DFT results

An O atom (bonded to 2 In and 1 Ga; 3.08 Å from the defect) at an O vacancy (charge +2; the missing O was bonded to 2 In and 1 Ga; nearest metals Ga at 2.4 Å, In at 2.4 Å, In at 2.4 Å, Zn at 3.0 Å and In at 3.6 Å) in amorphous In-Ga-Zn oxide (In:Ga:Zn = 1:2:1) was studied in r2SCAN (remark: not checked against measurements; a learned potential made the glass; without the cell's charged background, about 0.2 eV higher per unit of positive charge; with the core hole its sign may differ), where its initial-state O 1s core-level shift (CLS) from the mean O binding energy in the defect-free film equals 0.26 eV and its initial-state oxygen 1s core-electron binding energy minus that of the same atom without the defect equals 0.40 eV.
Fluorine substituting for oxygen neighboring nitrogen substituting for oxygen in monoclinic ZrO2 (charge +1, spin 1/2, on the O site with 3 Zr at a mean 2.09 Å and the O site with 3 Zr at a mean 2.09 Å, about C1 symmetry, nucleus: Zr with 5 O at 2.04 to 2.23 Å, 1 F at 2.20 Å and 1 N at 2.20 Å, 2.2 Å from the atom with the most spin) was studied in HSE06 (remark: this charge is never the stable one), where its ⁹¹Zr quadrupole coupling constant CQ equals -37.4 MHz, its nuclear quadrupole coupling asymmetry η equals 0.79, its local spin population from Voronoi analysis equals -0.009 electrons, its Ns↑ − Ns↓ in the atom's PAW sphere equals -0.003 electrons, its atomic p spin population ρp (PAW sphere) equals -0.001 electrons and its atomic d spin population ρd (PAW sphere) equals -0.010 electrons.
The band of the antisymmetric Mo-Cl stretch of Cl bonded to Mo (one mode per cell) at the reacting site before the step O-MoCl4* + BEt3 → O-MoEtCl3* + BEt2Cl (earlier: MoCl5 binds at O-H and loses Cl as HCl) on Q³ α-cristobalite SiO2(101) surface (4.9 SiOH nm⁻²) (slab model with a cell area of 1.6 nm²) was studied in rev-vdW-DF2 (remark: such values missed their lab check in r2SCAN+rVV10; less sure, as it couples to atoms that were held), where its harmonic frequency ω equals 420 cm⁻¹.
Within r2SCAN, an O vacancy with added H near the interface of GeO2 on Ge(001) (0.4 Å into the amorphous GeO2 from interface 1) (remark: one site in one model; not checked against measurements) is found to have a H passivation (binding) energy vs. interstitial H at 5.0 Å depth in amorphous GeO2, EF − EV = 0 in Ge, positive if bound of 0.36 eV.
Within rev-vdW-DF2, one adsorbed bismuth atom on a dimerized Si(100)-(2×1) surface whose dimer atoms each carry a single chlorine atom (remark: the same calculation in r2SCAN+rVV10 missed its lab check on barriers; the adatom is metastable, as it's lower once it enters or rearranges the surface) is found to have a minimum activation energy for surface diffusion by hopping of 0.032 eV and a hopping diffusion barrier along the second easiest direction of 0.050 eV.
Within r2SCAN + one-dimensional multiphonon theory with HSE06 coupling, chlorine substituting for carbon neighboring interstitial fluorine in 4H-SiC (C_h site, net magnetic moment 0 μB at q = 0 and 1 μB at q = -1, not the lowest-energy form but a metastable one at q = 0) (remark: a lower electronic state was found; the carrier changes its orbital on the way; such values missed their lab check badly, and real capture can be far faster) is found to have a direct multiphonon electron capture cross-section at room temperature, charge state 0 of 1.6e-16 cm².
anatase TiO2 (I41/amd) with F on 1.56% of the O sites (9.1×10²⁰ cm⁻³) (periodic array of neutral dopants, at the undoped r2SCAN lattice, no spin-orbit coupling) was studied in TASK on r2SCAN geometries (remark: not checked against measurements), where its Fermi-surface band velocity as a fraction of the undoped band's, corrected for folding by the dopant superlattice equals 0.98, its retained spectral weight (unfolded band, Fermi surface) equals 98 %, its F contribution to the band at the Fermi level equals 0.0 % and its Fermi-surface band character from the original atom on the dopant site, before substitution equals 0.0 %.
The step along [1-10] on the (110) surface of MoSi2 (molybdenum silicide) (C11b structure, unreconstructed single-layer step from the (3 3 -2) vicinal with 11.7 Å terraces, PBEsol lowest-energy edge termination at midway chemical potentials, least-coordinated atom Si (5 neighbours), 1 extra Si per period relative to the crystal and its terraces, for the Si atom with 5 neighbours within 3.13 Å) was studied in PBEsol, where its displacement Δz from the ideal bulk site along the outward normal of the vicinal surface equals -0.20 Å and its mean signed deviation of bond lengths from their bulk values equals -1.9 %.
Within r2SCAN, an extra Ni atom in amorphous Ta3N5 (mean over cells' lowest sites) (remark: not checked against measurements; a learned potential made the glass) is found to have a triple donor level (3+/2+) above Ev of 0.45 eV and a double donor level (2+/1+) above Ev of 1.20 eV.
Germanium substituting for hafnium in HfC (hafnium carbide) in Fm-3m was studied in r2SCAN (remark: not checked against measurements), where its defect formation energy of dissolved Ge, chemical potentials fixed by bulk Ge and bulk Hf equals 6.91 eV.
Within r2SCAN, an In atom (with a share of the trapped electrons; neighbours O at 2.04, 2.20, 2.23 and 2.37 Å; nearest metal Zn at 2.94 Å; 2.05 Å from the defect) at an O vacancy holding one H (charge -1; as H on metal; the missing O was bonded to 3 In and 1 Zn; nearest metals In at 1.7 Å, Zn at 1.7 Å, In at 2.1 Å, In at 2.5 Å and Ga at 3.6 Å) in InGaZnO4 (amorphous) (remark: not checked against measurements; a learned potential made the glass; it may ionize in a larger cell; metals trap two of the electrons, and in HSE06 such forms are almost never as stable as charge +1; without the cell's charged background, about 0.2 eV higher per unit of positive charge; with the core hole its sign may differ) is found to have an initial-state In 1s core-level shift (CLS) from the mean In binding energy in the defect-free film of -0.08 eV and an initial-state indium 1s core-electron binding energy minus that of the same atom without the defect of -0.06 eV.
Within r2SCAN, a Ga atom (bonded to 5 O; 3.24 Å from the defect) at interstitial H (charge +1; as a hydroxyl; nearest metals Ga at 2.4 Å, Ga at 2.6 Å, Ga at 2.6 Å, In at 2.6 Å and In at 2.9 Å) in amorphous phase of In-Ga-Zn-O with 3:2:1 cation stoichiometry (remark: such values missed their lab check; a learned potential made the glass) is found to have a ⁷¹Ga quadrupole coupling C_Q (eQV_zz/h) of -25.7 MHz and an asymmetry parameter of the nuclear quadrupole interaction of 0.59.
Within r2SCAN-D4/SMD//B3LYP-D4 with no outer waters, the aqueous conversion of [Zr(P2O7)(H2O)6] (square antiprismatic, singlet, ligand bound by 2 phosphoryl O) to [Zr(HP2O7)(OH)(H2O)3] (pentagonal bipyramidal, singlet, ligand bound by 3 phosphoryl O, protonated at phosphoryl O) (balanced by liquid water; ligand, in any protonation state: pyrophosphate) (remark: not checked against measurements) is found to have a Gibbs energy change under standard-state conditions at 25 °C of -12.0 kJ/mol.
Within optB88-vdW//rev-vdW-DF2, the reaction TiCpCl3* → Ti(cyclo[CCHCHCHCH])Cl3* + H* on Al-terminated γ-TiAl(110) precovered with 3.7 CH3CH(CH2)CH3 per nm² (1.37 nm² cell) (remark: the same calculation in rev-vdW-DF2 missed its lab check on clean surfaces' barriers; the surface itself rearranges; the layer rearranges into a higher form than its reference, and a lower one may exist; may include a further rebuilding of the surface; it binds differently on the clean surface) is found to have a transition-state energy relative to that on the clean surface, both referenced to the gas phase of 1.00 eV.
Hf0.5Zr0.5O2:(Sc,W) in the polar Pca2₁ phase, on 6.25% and 3.12% of cation sites respectively (no applied stress, one quasirandom Zr15Hf14Sc2WO64 supercell, lowest-energy route found for polarity inversion of 32 f.u., path unconstrained) was studied in LDA (remark: not checked against measurements), where its ΔEsw (switching barrier) equals 42.7 meV per formula unit.
Within RPBE, Zn segregated to a substitutional site at the Σ5 (210)[001] STGB in fcc Cu (zinc at an areal density of one atom per 0.14 nm² of interface, tensile loading normal to the interface at 0 K, no transverse strain allowed, 30-site bicrystal with a minimum width of 3.6 Å and interfaces 12 Å apart) (remark: not checked against measurements; usually a few % past an instability) is found to have a σ_ideal (peak normal tensile stress) of 13.5 GPa.
Within r2SCAN, C on O's site next to interstitial H in HfO2 in Pca21 (charge +3, at a 3-fold site of O, C1 symmetry, local vibrational mode: the 2nd highest of 5, a bend or wag of H across its bond to C) is found to have a H→D isotope shift of the defect's harmonic vibrational frequency of -362.0 cm⁻¹, a harmonic H/D frequency ratio with the defect's H replaced by D of 1.361 and a harmonic isotope shift ν(¹³C) − ν(¹²C) for substitution of the defect C atom of -1.2 cm⁻¹.
Within r2SCAN+rVV10, the reaction S(g) → S(surface) on sulfur-modified NiSi(010) (initially bare, 3.5 adsorbed S/nm², Pnma indexing with b as the smallest lattice constant) (in-plane supercell area: 1.13 nm2) (remark: not checked against measurements; a rebuilt layer, which a real surface needn't reach; the starting surface has a lower form) is found to have a mean reaction energy between zero coverage and this coverage of -5.27 eV.
Al,Gd-codoped polar orthorhombic (Pca2_1) Hf0.5Zr0.5O2 with Al on 3.12% and Gd on 3.12% of the cation sites and compensating vacancies on 1.56% of the O sites (fully relaxed at zero stress, one Hf15Zr15AlGdO63 special quasirandom structure, uniform switching path that exchanges the polar and spacer layers) was studied in r2SCAN+rVV10, where its mean distance moved by the anions relative to the cations equals 0.513 Å and its average effective charge carried by an anion during switching equals -1.95 e.
polar orthorhombic (Pca21) ZrO2 with Ga on 6.25% of the cation sites and compensating vacancies on 1.56% of the O sites ((111) film at 0% biaxial strain, one quasi-random Zr30Ga2O63 cell, uniform polarization reversal with oxygen crossing the cation planes, through Pbcm) was studied in PBEsol (remark: not checked against measurements), where its ΔEsw (switching barrier) equals 128.6 meV per formula unit, its energy offset of the reversed-polarization state from the starting state, without dopant migration equals 8.4 meV per formula unit and its half the switched polarization along c equals 70.8 μC cm⁻².
Within HSE06, La on Zr's site next to W on Hf's site in HfZrO4 in Pc (an ordered alloy, in its lowest form at each charge) (remark: not checked against measurements) is found to have an acceptor level (0/1-) above Ev of 3.76 eV, a linear pressure coefficient of ε(0/-1) − E_VBM of 12 meV/GPa and a linear pressure coefficient of E_CBM − ε(0/-1) of -1 meV/GPa.
Within transition-state theory on PBEsol with r2SCAN+rVV10's prefactor, isolated Ir(ads) on biaxially strained Pt(111) (ε = −3%, compressive) (remark: not checked against measurements) is found to have a hopping rate per path in the easiest direction at 25 °C of 2.6e+08 s⁻¹, a hopping rate per path in the easiest direction at 100 °C of 1.5e+09 s⁻¹, a hopping rate per path in the easiest direction at 250 °C of 1e+10 s⁻¹ and a hopping rate per path in the easiest direction at 400 °C of 3e+10 s⁻¹.
Within RPBE at r2SCAN's lattice, interstitial H in θ-Al2O3 in C2/m (charge -1, Cs symmetry, local vibrational mode: the 3rd highest of 3, a bend or wag of H across its bonds to Al and Al) is found to have a harmonic frequency ω of 1195 cm⁻¹.
Palladium substituting for yttrium in Y3Al5O12 garnet (chemical potentials referenced to the elemental phases) was studied in HSE06 (remark: a hybrid suits this metal reservoir poorly; not checked against measurements), where its midgap formation energy equals 9.75 eV, its favoured charge state with the Fermi energy at the middle of the band gap equals -1 e, its charge-state +2 formation energy (EF at the VB maximum) equals 8.85 eV, its charge-state +1 formation energy (EF at the VB maximum) equals 9.27 eV, its charge-state 0 formation energy (EF at the VB maximum) equals 10.56 eV and its charge-state -1 formation energy (EF at the VB maximum) equals 12.89 eV.